MACE-MPA-0 (machine-learned potential) gives Ca3Hf2S7 in I4/mmm an average volume per atom of 24.1 Å3/atom.